DFT results

crystal	space group	method	result
Ce<sub>2</sub>O<sub>3</sub>	P-3m1	r2SCAN+U	mean phonon frequency (Ce) 136 cm-1; mean phonon frequency (O) 330 cm-1
V<sub>2</sub>Ga<sub>2</sub>O<sub>7</sub>	C2/c	r2SCAN+U	mean phonon frequency (Ga) 231 cm-1; mean phonon frequency (V) 346 cm-1; mean phonon frequency (O) 443 cm-1
BeNaSb	P6<sub>3</sub>/mmc	r2SCAN	mean phonon frequency (Na) 127 cm-1; mean phonon frequency (Be) 426 cm-1; mean phonon frequency (Sb) 109 cm-1
ordered Ge<sub>0.3125</sub>Si<sub>0.6875</sub>	Cm	r2SCAN	mean phonon frequency (Ge) 192 cm-1; mean phonon frequency (Si) 336 cm-1
güggenite (MgCu<sub>2</sub>O<sub>3</sub>)	-	r2SCAN	mean phonon frequency (Cu) 209 cm-1; mean phonon frequency (Mg) 320 cm-1; mean phonon frequency (O) 420 cm-1
GaScMgO<sub>4</sub>	Imma	r2SCAN	mean phonon frequency (Mg) 340 cm-1; mean phonon frequency (Sc) 306 cm-1; mean phonon frequency (Ga) 240 cm-1; mean phonon frequency (O) 459 cm-1
AlCo<sub>2</sub>Nb<sub>2</sub>Sb	I-42d	r2SCAN	mean phonon frequency (Nb) 193 cm-1; mean phonon frequency (Co) 236 cm-1; mean phonon frequency (Al) 307 cm-1; mean phonon frequency (Sb) 169 cm-1
calciotantite (Ta<sub>4</sub>CaO<sub>11</sub>)	-	r2SCAN	mean phonon frequency (Ca) 181 cm-1; mean phonon frequency (Ta) 181 cm-1; mean phonon frequency (O) 461 cm-1